Simulation summary

* dissociation of adsorbed CH3CH2OH into adsorbed CH3CHOH and H on I-precovered Mo(110) (5.3 I atoms per nm²), surface cell area 1.12 nm²: r2SCAN+rVV10//rev-vdW-DF2 (remark: the same calculation in rev-vdW-DF2 missed its lab check on clean surfaces' barriers; the barrier may be too high, as the path starts above the reactants' lowest state) TS energy vs. gas-phase reactant 0.18 eV, ΔE_TS relative to the clean surface (gas-phase reference for both) 0.56 eV
* the reaction IrCp(CO)2* → Ir(CO)2* + (Cp)* on Ir(111) precovered with 1.2 (Cp) per nm², 1.61 nm² cell: RPBE//rev-vdW-DF2 TS energy vs. gas-phase reactant -0.54 eV, ΔE_TS relative to the clean surface (gas-phase reference for both) 0.39 eV
* loss of one O atom from adsorbed HCOOH to the Ru(10-15) surface, leaving CHOH* and O*, at a CO precoverage of 8.9 per nm², surface cell area 1.35 nm²: RPBE//rev-vdW-DF2 (remark: the barrier may be too high, as the path starts above the reactants' lowest state; the layer rearranges into a higher form than its reference, and a lower one may exist; the search may have missed a lower arrangement of the layer) TS energy vs. gas-phase reactant 2.15 eV, ΔE_TS relative to the clean surface (gas-phase reference for both) 1.80 eV
* dissociation of adsorbed RhCl(PF3)2 into adsorbed Rh(PF3)2 and Cl on Zn-precovered Rh(111) (15.9 Zn atoms per nm²), surface cell area 1.57 nm²: rev-vdW-DF2 (remark: this method missed its lab check on clean surfaces' barriers) TS energy vs. gas-phase reactant -2.50 eV, ΔE_TS relative to the clean surface (gas-phase reference for both) 0.75 eV